Computed values

BaMgF4 in Cmcm by r2SCAN meta-GGA => electric field gradient (EFG) V_zz at barium nuclei 8.70 ×10²¹ V/m², Ba quadrupolar asymmetry parameter η_Q 0.38, size of the Ba NMR quadrupolar coupling C_Q 49.6 MHz, highest zero-field quadrupole resonance frequency of the Ba nuclei 25.4 MHz, electric field gradient (EFG) V_zz at magnesium nuclei 1.69 ×10²¹ V/m², Mg quadrupolar asymmetry parameter η_Q 0.28
Mg2In in P-1 by r2SCAN meta-GGA => electric field gradient (EFG) V_zz at indium nuclei 3.26 ×10²¹ V/m², In quadrupolar asymmetry parameter η_Q 0.31, size of the In NMR quadrupolar coupling C_Q 60.9 MHz, highest zero-field quadrupole resonance frequency of the In nuclei 10.1 MHz
ScNb5 in Cmmm by r2SCAN meta-GGA => electric field gradient (EFG) V_zz at scandium nuclei -0.64 ×10²¹ V/m², Sc quadrupolar asymmetry parameter η_Q 0.72, size of the Sc NMR quadrupolar coupling C_Q 3.38 MHz, highest zero-field quadrupole resonance frequency of the Sc nuclei 0.685 MHz
ZrTi3Ge2 in I4mm by r2SCAN meta-GGA => electric field gradient (EFG) V_zz at zirconium nuclei -5.41 ×10²¹ V/m², Zr quadrupolar asymmetry parameter η_Q 0.00, size of the Zr NMR quadrupolar coupling C_Q 23.0 MHz, highest zero-field quadrupole resonance frequency of the Zr nuclei 6.90 MHz
AmAtF in No. 129 by r2SCAN+rVV10 => electric field gradient (EFG) V_zz at astatine nuclei -4.05 ×10²¹ V/m², At quadrupolar asymmetry parameter η_Q 0.01, electric field gradient (EFG) V_zz at fluorine nuclei -0.33 ×10²¹ V/m², F quadrupolar asymmetry parameter η_Q 0.10
Nb2Pd9Zn in P4/mmm by r2SCAN meta-GGA => electric field gradient (EFG) V_zz at niobium nuclei 1.39 ×10²¹ V/m², Nb quadrupolar asymmetry parameter η_Q 0.00, size of the Nb NMR quadrupolar coupling C_Q 10.8 MHz, highest zero-field quadrupole resonance frequency of the Nb nuclei 1.80 MHz, electric field gradient (EFG) V_zz at zinc nuclei 0.59 ×10²¹ V/m², Zn quadrupolar asymmetry parameter η_Q 0.00
In2MnPt9 in No. 123 by r2SCAN meta-GGA => electric field gradient (EFG) V_zz at manganese nuclei -0.39 ×10²¹ V/m², Mn quadrupolar asymmetry parameter η_Q 0.00, size of the Mn NMR quadrupolar coupling C_Q 3.07 MHz, highest zero-field quadrupole resonance frequency of the Mn nuclei 0.922 MHz, electric field gradient (EFG) V_zz at indium nuclei 0.59 ×10²¹ V/m², In quadrupolar asymmetry parameter η_Q 0.00
CCaNa3O7P in No. 11 by r2SCAN meta-GGA => electric field gradient (EFG) V_zz at calcium nuclei 3.42 ×10²¹ V/m², Ca quadrupolar asymmetry parameter η_Q 0.14, size of the Ca NMR quadrupolar coupling C_Q 3.37 MHz, highest zero-field quadrupole resonance frequency of the Ca nuclei 0.721 MHz, electric field gradient (EFG) V_zz at carbon nuclei 3.18 ×10²¹ V/m², C quadrupolar asymmetry parameter η_Q 0.04